Computed values

Calculations on a neutral missing C atom (site 3 of 3) in Ti2Ta3C5 (#12) (30-atom cell) with DFT (LDA) yield a density of states within about 0.4 eV of the Fermi energy of 0.301 states/eV per atom.
With DFT (r2SCAN), we obtain for Sc2PBr2Cl (#47) a density of states within about 0.4 eV of the Fermi energy of 0.281 states/eV per atom.
With DFT (PBEsol), we obtain for S replacing Br in a sheet of CuCa2O2Br2 (1 in 8) a density of states within about 0.4 eV of the Fermi energy of 0.173 states/eV per atom.
Calculations on Zr substituting for Y in AlB2-type YB2 (P6/mmm) (1 in 8) with optB86b-vdW yield a density of states within about 0.4 eV of the Fermi energy of 0.312 states/eV per atom.
Calculations on ordered Hf0.25Zr0.25Ti0.5Si0.75Ge0.25 (#6) with DFT (r2SCAN) yield a density of states within about 0.4 eV of the Fermi energy of 0.341 states/eV per atom and an energy of mixing ΔE_mix (reference states: HfTi3Si3Ge and HfZr3Si3Ge, both in space group Pm) of 17.12 meV per atom.
Calculations on a neutral C-on-Ge antisite defect in Si4GeC3 (#215) (32-atom cell) with SCAN yield a density of states within about 0.4 eV of the Fermi energy of 0.061 states/eV per atom.
With DFT (LDA), we obtain for P substituting for Se in GeSb2Se2Te2 (R-3m) (1 in 8) a density of states within about 0.4 eV of the Fermi energy of 0.326 states/eV per atom.
With r²SCAN+SOC, we obtain for Ag replacing Pt in NiPtTi2Si2 (#31) (1 in 4) a density of states within about 0.4 eV of the Fermi energy of 0.499 states/eV per atom.